{"compound": "Li4MnTe4", "space_group": "I-42m", "method": "SCAN", "calculated bandgap [eV]": 0.00}
{"compound": "rhombohedral YNi2TaO6", "space_group": "R3", "method": "PBEsol", "calculated bandgap [eV]": 0.96}
{"compound": "Cr3Mo3Si2", "space_group": "R-3", "system": "at 5 GPa", "method": "OFR2", "calculated bandgap [eV]": 0.00}
{"compound": "Hf2CAs", "space_group": "P63/mmc", "method": "HSE06", "calculated bandgap [eV]": 0.00}
{"compound": "trigonal Pb3SSe2", "space_group": "P-3m1", "system": "under biaxial strain of +1.5% in the (0001) plane, other dimensions fixed", "method": "PBEsol0", "calculated bandgap [eV]": 1.23}
{"compound": "MgPdAu6", "space_group": "I4/mmm", "system": "-2.4% biaxial strain in the (001) plane", "method": "r²SCAN", "calculated bandgap [eV]": 0.00}
{"compound": "tetragonal Pb2IrO4", "space_group": "I4/mmm", "method": "HSE06", "calculated bandgap [eV]": 0.00}
{"compound": "CoNi", "space_group": "Pmma", "method": "HSE12", "calculated bandgap [eV]": 0.00}
{"compound": "Cr7Ge", "space_group": "Pm-3", "method": "r2SCAN+rVV10", "calculated bandgap [eV]": 0.00}
{"compound": "Ni3AuSn2", "space_group": "P63/mmc", "system": "-0.75% biaxial strain in the (0001) plane", "method": "MVS", "calculated bandgap [eV]": 0.00}
{"compound": "tetragonal Ti2FePd9", "space_group": "P4/mmm", "system": "shear strain of +4.5% between the [001] and [100] directions", "method": "HSE06", "calculated bandgap [eV]": 0.00}
{"compound": "monoclinic Co2Ag3Al2", "space_group": "C2/m", "method": "PBEsol", "calculated bandgap [eV]": 0.00}
{"compound": "orthorhombic Nb5Pb", "space_group": "Cmmm", "system": "(010) biaxial strain, ε = -1%", "method": "HSE06", "calculated bandgap [eV]": 0.00}
{"compound": "orthorhombic SrO2 (strontium peroxide)", "space_group": "Pnma", "system": "(001) biaxial strain, ε = +1.6%", "method": "HSE06", "calculated bandgap [eV]": 4.40}
{"compound": "trigonal SrTlO6I", "space_group": "P312", "system": "under uniaxial strain of -2% in the [1-100] direction", "method": "PBEsol", "calculated bandgap [eV]": 1.67}
{"compound": "cubic hafnium(IV) nitride", "system": "under uniaxial strain of +2.4% in the [111] direction", "method": "HSE06", "calculated bandgap [eV]": 1.96, "experimental value": "unstrained Hf3N4 (cubic Th3P4 type, I-43d): band gap = 1.8 eV (nearly direct; spectroscopy combined with theory, soft X-ray spectroscopy)"}